First-principles data

| compound | symmetry | case | method | remark | result |
|---|---|---|---|---|---|
| Cs2MnFeC6N6 | I4/mmm | B-for-C substitution (BC), site fraction 1/12 | LDA | - | mean density of states in a window of roughly ±0.4 eV centred on EF 0.246 states/eV per atom; spin polarisation near the Fermi level -94.47 %; net magnetic moment of the simulation cell (spin only) 3 μ_B; maximum local spin moment 1.442 μ_B |
| HfIrCu4 intermetallic | F-43m | neutral Cu-on-Ir antisite (CuIr), 24-atom simulation cell | r²SCAN | - | mean density of states in a window of roughly ±0.4 eV centred on EF 0.523 states/eV per atom |
| La3Sb | Pm-3m | - | HISS | - | mean density of states in a window of roughly ±0.4 eV centred on EF 0.942 states/eV per atom |
| W3Mo | Fm-3m | - | BEEF-vdW | doubtful | mean density of states in a window of roughly ±0.4 eV centred on EF 0.569 states/eV per atom |
| TaMo3S7Te | P3m1 | neutral S vacancy (site 1 of 7), 36-atom cell | r2SCAN+rVV10 | - | mean density of states in a window of roughly ±0.4 eV centred on EF 0.125 states/eV per atom |
| RuRh2Pt intermetallic | I4/mmm | Zn-for-Pt substitution (ZnPt), Zn doping level: 12.5% | PBEsol | - | mean density of states in a window of roughly ±0.4 eV centred on EF 1.114 states/eV per atom |
| Nb3In intermetallic | Pm-3n | Re-for-In substitution (ReIn), site fraction 1/8 | HSE12 | - | mean density of states in a window of roughly ±0.4 eV centred on EF 0.805 states/eV per atom |
| zirconium niobium tin sulfide ZrNbSn2S8 | Pm | Bi-for-Sn substitution (BiSn) (site 2 of 2), site fraction 1/8 | HSE06+D3(BJ) | - | mean density of states in a window of roughly ±0.4 eV centred on EF 0.152 states/eV per atom |
| Sr2Mg5In3 | P-4m2 | neutral In-on-Mg antisite (site 1 of 4), 30-atom cell | HSE06 | - | mean density of states in a window of roughly ±0.4 eV centred on EF 0.409 states/eV per atom |
| iron metagermanate clinopyroxene | - | - | TASK | - | mean density of states in a window of roughly ±0.4 eV centred on EF 0.140 states/eV per atom; spin polarisation near the Fermi level -94.41 %; maximum local spin moment 3.752 μ_B |
| Sr4YPt4 | C2/m | - | PBEsol | - | mean density of states in a window of roughly ±0.4 eV centred on EF 0.491 states/eV per atom |
| Mn3Au4 intermetallic | I4/mmm | - | mBEEF | not the ground state | mean density of states in a window of roughly ±0.4 eV centred on EF 0.486 states/eV per atom; spin polarisation near the Fermi level -43.66 %; maximum local spin moment 4.102 μ_B |
| damiaoite (PtIn2) | - | - | LAK | - | mean density of states in a window of roughly ±0.4 eV centred on EF 0.321 states/eV per atom |
| zirconium niobium carbide Zr4NbC4 | I4/m | - | HSE06 | - | mean density of states in a window of roughly ±0.4 eV centred on EF 0.349 states/eV per atom |
| yttrium ruthenium phosphide YRu6P4 | P-6m2 | neutral P vacancy (VP) (9-fold site), 33-atom simulation cell | HSE06 | - | mean density of states in a window of roughly ±0.4 eV centred on EF 0.462 states/eV per atom |
| barium platinum gallium germanide Ba2Pt6GaGe | R-3m | neutral Ge-on-Pt antisite (GePt), 30-atom simulation cell | r²SCAN | - | mean density of states in a window of roughly ±0.4 eV centred on EF 0.371 states/eV per atom |
| Sc4Hf3ZrN8 | R-3m | C substituting for N (next to 2 Hf, 3 Sc and 1 Zr), 1 in 16 | r²SCAN | - | mean density of states in a window of roughly ±0.4 eV centred on EF 0.208 states/eV per atom |
| platinum copper selenide Pt4CuSe8 | R-3m | neutral Cu-on-Se antisite (CuSe) (3-fold site), 26-atom simulation cell | r2SCAN+SOC | - | mean density of states in a window of roughly ±0.4 eV centred on EF 0.352 states/eV per atom |
| Mg2AgGeTe4 | I-42m | neutral interstitial Mg (Mg(i)), 32-atom simulation cell | OFR2 | - | mean density of states in a window of roughly ±0.4 eV centred on EF 0.168 states/eV per atom |
| Mg4NiZn intermetallic | Fmmm | Au-for-Mg substitution (AuMg) (site 2 of 2), site fraction 1/16 | optB88-vdW | - | mean density of states in a window of roughly ±0.4 eV centred on EF 0.414 states/eV per atom |
| barium platinum gallium antimonide Ba2Pt4Ga3Sb | C222 | - | HISS | - | mean density of states in a window of roughly ±0.4 eV centred on EF 0.299 states/eV per atom |
| La4PS3 | I4/mmm | - | r²SCAN | - | mean density of states in a window of roughly ±0.4 eV centred on EF 0.473 states/eV per atom; Voigt–Reuss–Hill shear modulus 45.91 GPa; VRH-averaged elastic modulus E 116.1 GPa; elastic stiffness constant C11 195.8 GPa; elastic stiffness constant C12 25.63 GPa; elastic stiffness constant C13 25.90 GPa |
| Ti3WZn2 intermetallic | P4/mmm | - | LDA | - | mean density of states in a window of roughly ±0.4 eV centred on EF 0.910 states/eV per atom |
| Ag5Cu2 intermetallic | R-3m | In-for-Ag substitution (InAg) (site 1 of 3), site fraction 1/20 | GAM | doubtful | mean density of states in a window of roughly ±0.4 eV centred on EF 0.273 states/eV per atom |